ordered Cd<sub>0.25</sub>Mg<sub>0.75</sub>S<sub>0.25</sub>Te<sub>0.75</sub> in Pmm2 was studied in r2SCAN+rVV10, where its reciprocal of the direction-averaged inverse hole effective mass equals 0.566 m₀.
Within GGA-PBEsol, PbSnNa<sub>2</sub>I<sub>6</sub> in P4/mmm (at 6 GPa) is found to have a unit-cell edge length a of 8.097 Å, a c of 5.763 Å, a mass per unit volume of 4.981 g/cm³, a mean nearest-neighbor separation of 3.090 Å, a min. Sn–1NN distance of 2.831 Å and a longest Sn bond length in the first coordination shell of 2.882 Å.
ordered Ca<sub>0.5</sub>Sr<sub>0.5</sub>SnO<sub>3</sub> in P4/mmm was studied in MACE-MPA-0 (machine-learned potential), where its E<sub>form</sub> equals -2.28 eV per atom.
Bi2O2Se in I4/mmm (-4.5% uniaxial strain along [001]) was studied in PET-OMAD-S (machine-learned potential) (remark: without LO-TO splitting), where its highest phonon wavenumber at q = 0 (without LO–TO splitting) equals 412 cm^-1.
Within SevenNet-l3i5 (machine-learned potential), LuGa<sub>3</sub>O<sub>6</sub> in R3 (remark: without LO-TO splitting) is found to have a highest phonon wavenumber at q = 0 (without LO–TO splitting) of 626 cm^-1.
Within PET-OMat-S (machine-learned potential), SnGeSi6 in Cm (Cm order with 67% unlike pairs) is found to have an average volume per atom of 22.4 Å^3/atom.
Within GGA-PBE, Mn3Fe9Co4 in Pmmm is found to have an E<sub>form</sub> of 0.03 eV per atom.
CdSnO<sub>2</sub> in P4mm (at 4 GPa) was studied in GGA-PBEsol, where its computed min. direct gap equals 0.717 eV.
Experimentally, unstrained TiSi2 (face-centred orthorhombic, Fddd) has a band gap of 0 eV (a metal, no gap). Within DFT-LDA, C54 TiSi<sub>2</sub> in Fddd (-1% uniaxial strain along [001]) is found to have a computed energy band gap of 0.00 eV.
In<sub>6</sub>PSb<sub>5</sub> in Pm was studied in GGA-PBEsol, where its E<sub>form</sub> equals -0.07 eV per atom.
Ti<sub>2</sub>LaNaO<sub>6</sub> in P4/mmm (at 12 GPa) was studied in revPBE+U, where its average volume per atom equals 11.5 Å^3/atom.
Within r²SCAN, a two-dimensional structure of Ga<sub>6</sub>TeSe<sub>2</sub>S<sub>3</sub> (remark: doubtful) is found to have an E<sub>vac</sub> − E<sub>CBM</sub> of 3.93 eV.
Within PBE+D3(BJ), 2H-WSSe in P63mc is found to have an E<sub>form</sub> of -0.76 eV per atom.
A sheet of GeSe was studied in HSE06@PBE, where its computed energy band gap equals 1.22 eV.
In2AlGaO6 in Cm (+1.5% biaxial strain in the (001) plane) was studied in GGA-PBE, where its CBM effective mass equals 0.25 m₀.
SnAgIn<sub>3</sub> in Cm was studied in GGA-PBEsol, where its average volume per atom equals 23.7 Å^3/atom.